Simulation summary

## Fe1 Nb1 O4 (Pbcn, #60)
r2SCAN+U results
modulus of elasticity in shear: 80 GPa
Young's modulus (Y): 211 GPa

## Pt3 S2 (R-3m, #166)
r2SCAN+rVV10 results
modulus of elasticity in shear: 32 GPa
Young's modulus (Y): 75 GPa

## Cd2 Hg1 S2 Se1 (Cmc2_1, #36)
r2SCAN+rVV10 results
modulus of elasticity in shear: 14 GPa
Young's modulus (Y): 40 GPa

## Ag2 Cd1 Ge1 S4 (P-42m, #111)
r²SCAN results
modulus of elasticity in shear: 16 GPa
Young's modulus (Y): 45 GPa